Computed values

Zn₄Hf₃ZrO₁₂ [R3]
functional: SevenNet-l3i5 (machine-learned potential)
Hill-averaged shear modulus GH: 68.57 GPa
E_VRH: 177.6 GPa
maximum zone-centre phonon frequency ω_max of the modelled cell: 722.2 cm^-1
E_mix (ref. ZnZrO₃ and ZnHfO₃, both R3c): 0.397 meV/atom
Poisson's ratio (Hill): 0.295
longitudinal wave velocity of the polycrystalline aggregate: 5.611 km s⁻¹

Ga2AlN2P [Cm]
functional: WC
formation energy: -0.56 eV atom⁻¹

Sc₆VTe₂ [P-62m]
functional: DFT-PBE
theoretical band gap Eg: 0.00 eV

Zr2Ag [I4/mmm], (001) surface, 17.9 Å film
functional: DFT-PBE
remark: doubtful: it includes the strain energy of another functional's geometry
γ_surf: 2.23 J/m2

BiSbSeTe₂, nanosheet
functional: r²SCAN+rVV10
valence band maximum below the vacuum level: 5.39 eV

Hf₂N₂ClBr [R3m], nanosheet, 1-layer
functional: PET-OMat-S+D3(BJ) (machine-learned potential)
formation energy: -1.99 eV atom⁻¹

(10-10) ordered Sn₀.₂₅Si₀.₂₅Ge₀.₅ surface [P6₃mc], H-passivated thin film, t = 14.3 Å
functional: DFT-PBEsol
valence band maximum below the vacuum level: 4.28 eV

HfTiNb₂O₈ [Cm]
functional: DFT-PBEsol
average volume per atom: 12.4 Å³ per atom

(1 0 0) α-CdSO₄ surface [Pmn2₁], 9.8 Å thick layer
functional: r²SCAN+D3(BJ)
valence band maximum below the vacuum level: 7.92 eV

(11-20) Pb₃C₂Ge surface [P3m1], 8.0 Å thick layer
functional: DFT-PBE
E_vac − E_CBM: 4.13 eV

Bi₃SbSeTe₅ [P1], Ge dopant on a Sb site, 1/4 substitution
functional: r²SCAN+rVV10
a-axis length: 4.298 Å
unit-cell edge length b: 7.472 Å
lattice parameter c: 10.61 Å
⟨d⟩ from the doped site to its 6 NNs: 3.003 Å
change in cell volume per atom: -1.269 %

BaGa2H2 [P-3m1], Si substituting for Ga, 1 in 12
functional: DFT-PBEsol
ΔE_sub: 0.33 eV

GeSb₂Se₄ [R3m]
functional: optB88-vdW
harmonic mean of the directional hole effective masses: 0.215 m_0

InGaSeTe [R3m]
functional: DFT (LDA)
harmonic mean of the directional hole effective masses: 0.104 m_0
Hill-averaged shear modulus GH: 16.79 GPa
E_VRH: 42.15 GPa
elastic stiffness constant C11: 77.68 GPa
elastic stiffness constant C12: 22.12 GPa

(1 1 1) CaF2-type CoSi₂ surface, 18.4 Å thick layer
functional: DFT-PBE
remark: doubtful: it includes the strain energy of another functional's geometry
γ_surf: 1.48 J/m2

BaSrZn₂O₂S₂ [Amm2]
functional: optB88-vdW
average volume per atom: 19.0 Å³ per atom

Pt2SeSTe2, sheet
functional: DFT-r2SCAN
remark: doubtful
valence band maximum below the vacuum level: 6.19 eV

(11-20) AgAl surface [R-3m], 7.3 Å thick layer
functional: DFT-PBEsol
γ_surf: 1.03 J/m2

BiRu₂AsO₆ [R3], P dopant on an As site, 1/4 substitution
functional: DFT-PBEsol
a-axis length: 5.621 Å
lattice parameter c: 12.75 Å
⟨d⟩ from the doped site to its 3 NNs: 1.741 Å
change in cell volume per atom: 0.713 %

HfZrTa₂Nb₂V₂C₈ [R3m]
functional: DFT-PBE
density of states N(E) averaged over approximately EF ± 0.4 eV: 0.373 states/eV per atom

(11-20) CoCuSn surface [P6₃/mmc], 4.2 Å thick layer
functional: DFT-PBE
remark: doubtful: it includes the strain energy of another functional's geometry
γ_surf: 0.87 J/m2

chalcopyrite ZnGeAs₂, Al dopant on a Zn site, 1/8 substitution
functional: DFT-PBE
ΔE_sub: 0.14 eV

(1 0 0) MgFeF₄ surface [Cmmm], 10.0 Å thick layer
functional: HSEsol
largest local spin magnetic moment μ_spin: 3.465 Bohr magnetons

(1 1 0) B2 LiAg surface, 11.2 Å thick layer
functional: rSCAN
density of states N(E) averaged over approximately EF ± 0.2 eV: 0.295 states/eV per atom

TiSnSiO₆ [P1]
functional: DFT-PBEsol
electron effective mass m*: 1.05 m_0

(0001) dhcp Pd surface, 4.5 Å thick layer
functional: PET-MAD-S 1.6 (machine-learned potential)
γ_surf: 1.60 J/m2
experimental value: Pd (fcc, Fm-3m): mean surface energy = 2.1 J/m²

(11-20) CuPt-ordered InP₀.₅As₀.₅ surface [R3m], 4.2 Å thick layer
functional: HSE06@PBE
theoretical min. direct gap: 2.341 eV

Ta3NbSi4C8 [P3m1], Sb substituting for Si (site 4 of 4), 25% Sb
functional: DFT-PBE
density of states N(E) averaged over approximately EF ± 0.4 eV: 0.274 states/eV per atom

HfCoNiSi2 [I-4m2], (100) surface, 3.7 Å film
functional: DFT-PBE
remark: doubtful: it includes the strain energy of another functional's geometry
γ_surf: 2.27 J/m2

ordered Si₀.₇₅Ge₀.₂₅O₂ [P3m1]
functional: DFT-PBE
remark: doubtful: it includes the strain energy of another functional's geometry
formation energy: -2.36 eV atom⁻¹

InAlSbAs [P3m1]
functional: DFT-PBEsol
remark: doubtful: the k-mesh, or the interpolation on it, may be too coarse
elastic stiffness constant C44: 17.95 GPa
Poisson's ratio (Hill): 0.310
longitudinal wave velocity of the polycrystalline aggregate: 4.121 km s⁻¹
transverse sound velocity vt of the polycrystalline aggregate: 2.161 km s⁻¹
Debye temperature ΘD from the average sound velocity: 235.3 K

(1 1 0) IrNiCuAl₃ surface [P4mm], 8.4 Å thick layer
functional: DFT-PBE
γ_surf: 1.42 J/m2